hydroxylated (0001) surface of wurtzite ZnO with 5.6 bridging OH groups per nm², surface Zn atom (bonded to 4 O; 1.2 Å below the adsorbate-free surface's top heavy atom) beside intact adsorbed H2S, surface concentration Γ = 0.92 nm⁻²; HSE06 ΔSCF on r²SCAN+rVV10 geometries (remark: its lab check passed, but had no case like this; the slab has an unscreened polarization field; the slab's own field lowers the top's lines by roughly 0.2 eV against the substrate's; at best metastable, as a reacted form is lower; a bond of the surface opens); core-level Zn 2p3/2 binding-energy shift (relative to the substrate's own line): 0.08 eV